DFT results

When nickel volume diffusion in crystalline fcc aluminum is calculated with DFT (PBEsol) (remark: the same calculation in r2SCAN missed its lab check), the energy of substitutional Ni above the most favourable Ni configuration there is 0.00 eV, the energy difference between the substitutional Ni–vacancy pair on Al sites and the most stable state of Ni there is 0.74 eV and the excess energy of interstitial or interstitialcy Ni over the most favorable Ni state there is 0.83 eV.
We ran RPBE on Ni diffusion in bulk fcc Cu (remark: the same calculation in r2SCAN missed its lab check) and found that its energy of substitutional Ni above the most favourable Ni configuration there is 0.00 eV and its energy difference between the substitutional Ni–vacancy pair on Cu sites and the most stable state of Ni there is 0.99 eV.